First-principles data

DFT-r2SCAN predicts that Al<sub>2</sub>AgBa (No. 166) has a Bader partial charge averaged over Ba sites of 1.16 e, a Bader partial charge averaged over Ag sites of -1.90 e and a Bader partial charge averaged over Al sites of 0.37 e.

DFT-r2SCAN predicts that PtGe<sub>2</sub> (platinum digermanide) (No. 2) has an electron occupation of the 5d subshell per platinum atom of 8.9, a band center ε_5d − E<sub>F</sub> of occupied Pt states of -4.39 eV, an electron occupation of the 4s subshell per germanium atom of 1.5, a band center ε_4s − E<sub>F</sub> of occupied Ge states of -8.64 eV, an electron occupation of the 4p subshell per germanium atom of 2.5 and a band center ε_4p − E<sub>F</sub> of occupied Ge states of -4.31 eV.

r2SCAN+U predicts that SrZnVP<sub>2</sub>O<sub>8</sub> (No. 2) has a Curie–Weiss θ of -242 K.

r2SCAN+rVV10 gives C<sub>8</sub>H<sub>5</sub>ClN<sub>2</sub>O<sub>2</sub> (No. 14) an energy separation between the two highest valence bands of 0.00 eV.

DFT-HSE06 predicts that Fe<sub>3</sub>Sr<sub>5</sub>F<sub>19</sub> (No. 9) has a calculated bandgap energy of 4.88 eV.

r2SCAN+rVV10 shifted to the HSE06 gap gives TeSeO (No. 11) a long-wavelength refractive index of 3.14, a clamped-ion dielectric permittivity ε(∞) of 9.88, a 589 nm refractive index of 3.71, a long-wavelength birefringence of 1.127, a refractive-index anisotropy at 589 nm of 1.548 and a photon energy at which the direct absorption coefficient reaches 1 μm⁻¹ of 2.18 eV.

r2SCAN+U gives ULi<sub>5</sub>O<sub>5</sub> (No. 12) an energy above hull (E<sub>hull</sub>) of 12 meV/atom and a density ρ of 4.76 g/cc.

r2SCAN+U gives V<sub>3</sub>Mg<sub>2</sub>O<sub>8</sub> (No. 12) a minimum vanadium–oxygen bond distance d<sub>min</sub> of 1.84 Å and a minimum magnesium–oxygen bond distance d<sub>min</sub> of 2.05 Å.

DFT-r2SCAN gives Zn<sub>5</sub>Cu<sub>5</sub>Sr<sub>2</sub> (No. 47) a ⟨V<sub>Bader</sub>⟩(Sr) of 18.2 Å^3, a ⟨V<sub>Bader</sub>⟩(Cu) of 16.1 Å^3 and a ⟨V<sub>Bader</sub>⟩(Zn) of 17.3 Å^3.

r2SCAN+rVV10 gives Na<sub>2</sub>Mg(SO<sub>3</sub>)<sub>2</sub>·2H<sub>2</sub>O (No. 2) a pressure coefficient of the band gap dE_g/dP of 145 meV/GPa, a calculated ∂E<sub>g</sub>/∂(ln V) of -3.66 eV, a calculated derivative of the smallest direct gap with respect to ln V of -4.01 eV and a hydrostatic bulk modulus of 25.3 GPa.

r2SCAN+rVV10 gives Sb<sub>2</sub>OTe<sub>2</sub> (No. 12) a valence-band density-of-states effective mass of 1.5 mₑ, an effective density of states at the valence band edge at 300 K of 4.5e+19 cm^-3 and an energy separation between the two highest valence bands of 0.34 eV.

DFT-HSE06 gives Cr2Ge2O7 (C2/m) a magnitude of the largest Cr magnetic moment within atomic spheres of 2.49 μB.

DFT-r2SCAN predicts that LiSr2TcO6 (P21/c) has an electron effective mass along the b axis of 1.0 mₑ, an electron effective mass at 8° from the a axis of 1.1 mₑ and a m<sub>e</sub>* (8° from c*) of 1.2 mₑ.

DFT-r2SCAN predicts that ZnRh<sub>2</sub>V (No. 123) has a real part ε<sub>1</sub> of the complex permittivity for 633 nm light of 4.5 and an imaginary relative permittivity (2nk) at 633 nm of 36.

r2SCAN+rVV10 predicts that Bi<sub>3</sub>Pd<sub>4</sub>Sr<sub>2</sub>Sb (No. 115) has an unscreened Drude plasma energy of 3.77 eV, a minimum unscreened ħω_p over polarizations of 2.14 eV, a lowest plasmon energy ħω_pl of 10.97 eV, a plasmonic FOM (−Re ε/Im ε) at 633 nm of 0.81, a solar absorptance of an opaque sample of 40 % and a luminous transmittance of a 10 nm thick film of 55 %.

DFT-r2SCAN predicts that Cs<sub>2</sub>Ca<sub>3</sub>S<sub>4</sub>O<sub>16</sub> (No. 14) has an E<sub>f</sub> of -2.29 eV atom⁻¹.

DFT-r2SCAN gives Li2AgRuF8 (Cmmm) an average volume per atom of 12.1 Å^3/atom.

DFT-r2SCAN predicts that Pt<sub>6</sub>Pd<sub>5</sub>Fe (No. 65) has a density of states at the Fermi level with spin-orbit coupling of 1.02 per eV per atom.

r2SCAN+rVV10 gives 1T-VSeS a Bader partial charge averaged over V sites of 1.49 e, a Bader partial charge averaged over Se sites of -0.64 e and a Bader partial charge averaged over S sites of -0.85 e.

DFT-r2SCAN gives Pd<sub>2</sub>Sr<sub>2</sub>Ge (No. 43) a plasmonic FOM (−Re ε/Im ε) at 633 nm of 0.31, a solar absorptance of an opaque sample of 46 %, a luminous transmittance of a 10 nm thick film of 36 %, a hyperbolic bandwidth of 0.00 eV and an average interband dielectric loss factor ε″ over the 800–2500 nm band of 34.

DFT-r2SCAN predicts that Pd<sub>3</sub>RuAs<sub>2</sub> (No. 72) has a reflectivity for light of wavelength 450 nm of 49 %, a reflectivity for light of wavelength 550 nm of 52 %, a reflectivity for light of wavelength 633 nm of 56 % and a reflectivity for light of wavelength 650 nm of 57 %.

DFT-r2SCAN predicts that La4InGe (C2/c) has a La 5d partial density of states at the Fermi level per eV per La atom of 0.87, a La 4f partial density of states at the Fermi level per eV per La atom of 0.084, an In 5s partial density of states at the Fermi level per eV per In atom of 0.020, an In 5p partial density of states at the Fermi level per eV per In atom of 0.37, a Ge 4s partial density of states at the Fermi level per eV per Ge atom of 0.020 and a Ge 4p partial density of states at the Fermi level per eV per Ge atom of 0.23.

DFT-r2SCAN gives MgGaAl (P-6m2) an average volume per atom of 18.1 Å^3/atom.

DFT-r2SCAN gives Rb<sub>3</sub>CmF<sub>8</sub> (No. 139) an electron occupation of the 4p subshell per rubidium atom of 6.0, a mean energy of the filled rubidium 4p states measured from the valence band edge of -6.95 eV, a number of electrons in occupied 6d states per curium atom of 1.2, a mean energy of filled Cm 6d states referenced to the top of the valence band of -2.70 eV, a number of electrons in occupied 5f states per curium atom of 6.5 and a mean energy of filled Cm 5f states referenced to the top of the valence band of -2.04 eV.